{"formula": "In3P2As", "sg": "Cc", "case": "(010) surface, 18.9 Å film", "xc": "HSE06", "ionization potential [eV]": 5.45}
{"formula": "monoclinic Ru2LiNaO6", "sg": "C2, no. 5", "xc": "N12", "density of states within about 0.4 eV of the Fermi energy [states/eV per atom]": 0.502}
{"formula": "orthorhombic InTi2", "sg": "Cmcm, no. 63", "case": "(001) facet, 12.0 Å slab", "xc": "HSEsol", "remark": "doubtful: it includes the strain energy of another functional's geometry", "surface energy [J/m^2]": 2.01}
{"formula": "Sc10Ga3As3", "sg": "P-62m", "case": "Zn substituting for Ga, 1 in 6", "xc": "r²SCAN+SOC", "density of states within about 0.4 eV of the Fermi energy [states/eV per atom]": 0.681}